Compound, Symmetry, System, Functional, Result
Nd2Co(SO4)2(TeO3)2, P-1, at 300 K, r²SCAN+U, frequency below which heat is carried (90%) 154 cm-1
RbLu(SO4)2, P2/c, at 600 K, r2SCAN, frequency below which heat is carried (50%) 52 cm-1; frequency below which heat is carried (90%) 1145 cm-1